Simulation summary

Within r2SCAN on HSE06 geometries, a Ca atom occupying a Ga lattice site paired with a Fe atom occupying a Ga lattice site in wurtzite gallium mononitride (charge 0, spin 2, about Cs symmetry, nucleus: Ga with 4 N at 1.94 to 1.97 Å, 3.16 Å from the atom with the most spin, mean of 2 alike) is found to have a quadrupole coupling eQVzz/h of ⁶⁹Ga of 7.74 MHz and a net spin on the atom (in its Voronoi cell) of 0.009 electrons.